Calculated properties

According to a mean-field microkinetic model on rev-vdW-DF2 (worse than guessing on published processes), thermal ALD of MoSi<sub>2</sub> by sequential MoI<sub>4</sub>, then Si<sub>2</sub>Cl<sub>6</sub>, then H<sub>2</sub> exposures on Mo/Si-terminated tetragonal-phase MoSi<sub>2</sub>(110) (doses: 10 Pa for 2 s then 100 Pa for 10 s then 100 Pa for 10 s, with 5 s purges) (remark: this model missed its lab check; growth from the precursor alone may be false; some by-products' volatility is assumed; no growth of MoSi2; that may be false, as this functional puts deposition too far uphill) has a net Mo growth per cycle (100 °C) of 0.00 atoms/nm², a net Si growth per cycle (100 °C) of 0.00 atoms/nm², a net Mo growth per cycle (200 °C) of 0.049 atoms/nm² and a net Si growth per cycle (200 °C) of 0.098 atoms/nm².